Calculated properties

With r2SCAN, we obtain for orthorhombic BaBe2(BO3)2 [Fddd] a mean Bader charge on barium atoms of 1.68 e, a mean Bader charge on beryllium atoms of 1.76 e, a mean Bader charge on boron atoms of 2.42 e and a mean Bader charge on oxygen atoms of -1.67 e. With r2SCAN, we obtain for tetragonal La2Pt3AuAl4 [P-4m2] an average atomic basin volume of lanthanum from Bader analysis of 21.4 Å³, an average atomic basin volume of platinum from Bader analysis of 32.5 Å³, an average atomic basin volume of gold from Bader analysis of 26.9 Å³ and an average atomic basin volume of aluminum from Bader analysis of 7.8 Å³. Calculations on Na3Sc2AlO6 [C2/m] with r2SCAN yield an E_hull of 50 meV per atom, a cohesion energy of 5.62 eV per atom and a calculated density of 3.57 g/cm³. Calculations on orthorhombic TmCd3 [Cmcm] with r2SCAN yield an ε″ (interband, 0.5 eV) of 63, an ε″ (interband, 0.75 eV) of 45, an ε″ (interband, 1 eV) of 33, an ε″ (interband, 1.25 eV) of 30, an ε″ (interband, 1.5 eV) of 24 and an ε″ (interband, 2 eV) of 15. With r2SCAN, we obtain for rhombohedral sodium yttrium sulfide [R-3m] a shear elastic modulus of 33.3 GPa, a Young's modulus E of 81.5 GPa, a lateral contraction ratio ν of 0.22, a calculated density of 3.22 g/cm³, a bulk modulus −V(∂P/∂V) of 47.8 GPa and a universal anisotropy index A^U of 0.39. With r2SCAN, we obtain for rhombohedral NaLi2TlCl6 [R3] an electron effective mass in the ab plane of 1.3 m₀ and an electron effective mass along c of 1.4 m₀. Calculations on monoclinic Ti3Ni4P4 [Pm] with r2SCAN yield a spectral reflectance R(λ) at 450 nm of 50 %, a spectral reflectance R(λ) at 550 nm of 50 %, a spectral reflectance R(λ) at 633 nm of 52 % and a spectral reflectance R(λ) at 650 nm of 51 %. Calculations on BaBiMgF7 [P21/c] with r2SCAN yield a formation energy from the elements of -3.44 eV per atom. Calculations on orthorhombic BaInF5 [Immm] with r2SCAN yield a m_h* along c of 0.61 m₀ and a hole effective mass along a of 2.9 m₀. With r2SCAN, we obtain for orthorhombic ScPtGe [Pnma] an average atomic basin volume of scandium from Bader analysis of 10.9 Å³, an average atomic basin volume of platinum from Bader analysis of 24.5 Å³ and an average atomic basin volume of germanium from Bader analysis of 16.6 Å³. With r2SCAN, we obtain for HfTiAs2 [P63mc] a 400–700 nm absorption cross section per volume of a sphere in water in the small-particle limit of 16 μm²/μm³ and a 700–1350 nm absorption cross section per volume of a sphere in water in the small-particle limit of 5.7 μm²/μm³. With r2SCAN+rVV10, we obtain for orthorhombic KAuPuS3 [Cmcm] an E_hull of 5 meV per atom, a cohesion energy of 4.30 eV per atom, a calculated density of 6.54 g/cm³ and a formation enthalpy with spin-orbit coupling of -1.362 eV per atom. With r2SCAN, we obtain for AgPdGaO4 [Imma] a shear elastic modulus of 41.4 GPa, a Young's modulus E of 115 GPa, a lateral contraction ratio ν of 0.38, a calculated density of 6.95 g/cm³, a bulk modulus −V(∂P/∂V) of 162 GPa and a universal anisotropy index A^U of 0.53. With r2SCAN, we obtain for hexagonal Hf5ZnBi3 [P63/mcm] a Zn-site V_zz of 1.46 ×10²¹ V/m², an EFG asymmetry (Zn) of 0.00, a Zn quadrupolar coupling magnitude of 4.30 MHz, a max. NQR freq. (Zn) of 1.29 MHz, a Bi-site V_zz of -9.75 ×10²¹ V/m² and an EFG asymmetry (Bi) of 0.31. With r2SCAN, we obtain for orthorhombic ZrMnGe [Pnma] a C11 of 232 GPa, a C12 of 90.7 GPa, a C13 of 47.4 GPa, a C22 of 211 GPa, a C23 of 77.3 GPa and a C33 of 216 GPa. With r2SCAN, we obtain for tetragonal La6InBi [P4/mmm] a maximum ρλ over the transport axes of 18.0 ×10⁻¹⁶ Ω m² and a degree of spin polarization of the current of 12 %.